r2SCAN+rVV10 predicts that MnSeTe (P3m1) (remark: without LO-TO splitting) has a top optical phonon of 256 cm-1.